Simulation summary

Task: estimate the HSE06+D3(BJ) result for (V_S + F) near the interface of monolayer WS₂ with an overlying amorphous HfO₂ film (within 1L WS₂, 1.5 Å away from interface no. 1) (remark: one site in one model; a metastable level; includes a wider rearrangement of the stack; its depth differs with its charge; this method missed its lab check).
Answer: CTL (-1/-2) referenced to the VBM of single-layer WS₂ 1.77 eV